{"compound": "Sr3InP3", "space_group": "Pnma", "method": "r²SCAN+rVV10", "formation energy from the elements [eV atom⁻¹]": -1.17}
{"compound": "MgBe2Se3", "space_group": "Cc", "method": "DFT (r2SCAN)", "density [g/cm^3]": 3.88, "decomposition energy (negative if stable) [meV/atom]": 49, "cohesive energy [eV atom⁻¹]": 3.89}
{"compound": "BiCu3O6", "space_group": "Cmmm", "method": "DFT (r2SCAN)", "formation energy from the elements [eV atom⁻¹]": -0.72}
{"compound": "AlBCu2S4", "space_group": "No. 82", "method": "r²SCAN, quasi-harmonic to first order", "mean linear thermal expansion coefficient at 300 K from r2SCAN [ppm/°C]": 8.7, "linear thermal expansivity α averaged from 300 K to 1000 K using the r2SCAN meta-GGA [ppm/°C]": 10.0, "r2SCAN Grüneisen parameter γ at 300 K": 1.242, "r2SCAN thermal pressure coefficient at 300 K [MPa/K]": 2.61}
{"compound": "ScTiO", "space_group": "P4/nmm", "system": "gap: HSE06, wavelength: 365, period: 100, width: 30, height: 150", "method": "PBEsol, with independent particles", "film n at 365 nm": 2.27, "film k at 365 nm": 2.08}
{"compound": "IrVO5", "space_group": "C2/c", "method": "r²SCANh", "largest local moment [μ_B]": 0.54, "Js [T]": 0.00}
{"compound": "ordered SnTe0.25S0.75", "space_group": "No. 6", "system": "temperature: 600, bands: hse06, carriers: electrons, doping: 19", "method": "strained cells' levels (r²SCAN, without spin-orbit coupling)", "electron deformation potential [eV]": 1.8}
{"compound": "F2Ge2Ho3LiO8", "space_group": "No. 15", "method": "DFT (r2SCAN)", "lattice thermal conductivity along the a axis at 300 K from the Boltzmann transport equation with r2SCAN [W/m-K]": 2.64, "κL along b at 300 K (r2SCAN, phonon BTE) [W/m-K]": 2.71, "κL,c(300 K) from DFT (r2SCAN) + phonon BTE [W/m-K]": 2.84, "MFP below which phonons contribute 50% of κ_lat at 300 K (r²SCAN, BTE) [nm]": 38.9, "average lattice thermal conductivity κL at 300 K without isotope scattering (Boltzmann transport equation, r2SCAN) [W/m-K]": 2.73, "τ_4ph⁻¹/τ_tot⁻¹ for heat-carrying modes (r2SCAN-BTE, T = 300 K) [%]": 7.4}
{"compound": "KPb4Se5", "space_group": "No. 87", "method": "DFT (r2SCAN)", "net magnetization [μB/atom]": 0.00}
{"compound": "Au3In5La2", "space_group": "No. 36", "method": "anisotropic Eliashberg theory in r²SCAN", "anisotropic Migdal–Eliashberg critical temperature Tc calculated with r²SCAN [K]": 1.2}
{"compound": "BiPtSbO6", "space_group": "P-31c", "method": "Kwant, on bands from HSE06 with spin-orbit coupling", "remark": "or less", "tunnelling current density under 0.3 V reverse bias [log₁₀ of A/cm²]": -6}
{"compound": "Ni2Ti", "space_group": "No. 227", "method": "DFT (r2SCAN)", "formation energy from the elements [eV atom⁻¹]": -0.34}